Within optB88-vdW//r²SCAN+rVV10, the reaction imidazole → N2C3H3* + H* (by N-H scission) on bare (110) face of molybdenum (1.12 nm² periodic slab model) (remark: not checked against measurements) is found to have an energy of the adsorbed products relative to the separated reactants, with surface annealing of -2.62 eV.

The etch step CCl4(g) → CCl3 (on 2 Ru) + Cl (on 3 Ru), where the CCl3 is held only through its Cl, with no bond from its C to the surface (CCl4 breaking its C-Cl bond) on Ru(0001) at zero adsorbate coverage (in-plane supercell area: 1.01 nm2) was studied in rev-vdW-DF2//r²SCAN+rVV10 (remark: not checked against measurements; a far lower form of the product probably exists), where its reaction energy from the separated reactants to the product equals -2.16 eV.

The reaction [C2H3O2]* + MoCl5 → Cl* + [C2H3O2]MoCl4 at a full inhibitor layer of acetic acid (bound by AcOH + OH* → C2H3O2* + H2O; 3.4 per nm²), less one molecule per cell, on a-SiO₂ slab with 4.1 surface OH per nm² (1.45 nm² periodic slab model) was studied in rev-vdW-DF2//r²SCAN+rVV10 (remark: not checked against measurements; one patch of a glass that a learned potential made; the slab has a lower form), where its ΔE, separated reactants → adsorbed products equals -0.74 eV and its reaction energy to the fully separated products, referenced to the separated reactants equals -0.05 eV.

the decomposition of adsorbed Si(CH₃)(OC(CF₃)(CHC(CF₃)(O))) to adsorbed SiOC(CF₃)(CHC(CF₃)(O)) and adsorbed CH₃ on Ir(111) was studied in rev-vdW-DF2 (remark: not checked against measurements), where its ΔE_r (each adsorbed species calculated separately) equals 0.73 eV.

the reaction cyclo[CH2CH2CH2CH2CH2CH]* → cyclo[CH2CH2CH2CH2CHCH]* + H* on Rh(111) was studied in optB88-vdW//rev-vdW-DF2 (remark: not checked against measurements), where its ΔE_r (each adsorbed species calculated separately) equals -0.25 eV.